DFT results

| formula | space group | case | functional | remark | result |
|---|---|---|---|---|---|
| In2AuNiPd(11-20) surface | P3m1, No. 156 | t_film = 4.3 Å | vdW-DF-C09 | doubtful: it includes the strain energy of another functional's geometry | surface energy 1.32 J/m2 |
| NbHfS2Te2 | P2/m, No. 10 | nanosheet, 1 ML | rVV10 | - | cleavage energy 0.47 J/m2 |
| Ga4CuRh3La2 | P-4m2, No. 115 | - | HSE06 | - | density of states within about 0.4 eV of the Fermi level 0.562 states/eV per atom |
| Sn5Ca3GeP6 | Cm, No. 8 | - | LDA | - | computed band gap 0.00 eV |
| SnSO5 | C2/c, No. 15 | - | HSE06 | doubtful | hole mass (harmonic mean over directions) 4.201 m_e |
| Ga2Co2Sr | I4/mmm, No. 139 | - | HSE06 | doubtful: it includes the strain energy of another functional's geometry | energy of formation 0.03 eV/atom |
| Al3Zn2(11-20) surface | P-3m1, No. 164 | t_film = 9.8 Å | LDA | doubtful: it includes the strain energy of another functional's geometry | surface energy 1.01 J/m2 |
| In3AuTi4 | P4/mmm, No. 123 | Sn-on-In substitution (site 2 of 2), on 1 of 12 sublattice sites | r2SCAN | - | density of states within about 0.4 eV of the Fermi level 0.848 states/eV per atom |
| Pt4Co | R-3m, No. 166 | - | r2SCAN | - | lowest optical phonon at the zone centre (negative if imaginary) 42.34 cm⁻¹ |
| AgPSe(100) surface | Pnma, No. 62 | t_film = 6.1 Å | HISS+SOC | doubtful | computed band gap 0.20 eV |
| AlIn4CuSe8 | P-42m, No. 111 | - | optB88-vdW | - | energy of formation -0.58 eV/atom |
| SnGaCo | F-43m, No. 216 | Si-on-Ga substitution, on 1 of 8 sublattice sites | HSE06 | - | substitution energy -0.03 eV |